According to r2SCAN, the Ti-Ni-Ga compound Ti₆Ni₇Ga₁₆ (No. 225) has a λ of 0.33, a percentage of the electron-phonon coupling constant λ from the three lowest branches of 27 %, a critical temperature for superconductivity of 0.00 K, a T_c (anisotropic) of 0.00 K, an electronic heat capacity coefficient renormalised by electron-phonon coupling of 29 mJ/(K² mol of formula units) and a N_↑(E_F) + N_↓(E_F) of 0.32 per eV per atom.
According to r2SCAN, Y₈C₃NS₄ (No. 166) has a λ of 0.19, a percentage of the electron-phonon coupling constant λ from the three lowest branches of 8 %, a critical temperature for superconductivity of 0.00 K, a T_c (anisotropic) of 0.00 K, an electronic heat capacity coefficient renormalised by electron-phonon coupling of 6.3 mJ/(K² mol of formula units) and a N_↑(E_F) + N_↓(E_F) of 0.14 per eV per atom.
According to r2SCAN, MgAg2Cd (Fm-3m) has a λ of 0.29, a percentage of the electron-phonon coupling constant λ from the three lowest branches of 47 %, a critical temperature for superconductivity of 0.00 K, a T_c (anisotropic) of 0.00 K, an electronic heat capacity coefficient renormalised by electron-phonon coupling of 3.1 mJ/(K² mol of formula units) and a N_↑(E_F) + N_↓(E_F) of 0.26 per eV per atom.
At the r2SCAN level, L10 AgAu (No. 123) shows a λ of 0.18, a percentage of the electron-phonon coupling constant λ from the three lowest branches of 63 %, a critical temperature for superconductivity of 0.00 K, a T_c (anisotropic) of 0.00 K, an electronic heat capacity coefficient renormalised by electron-phonon coupling of 1.4 mJ/(K² mol of formula units) and a N_↑(E_F) + N_↓(E_F) of 0.26 per eV per atom.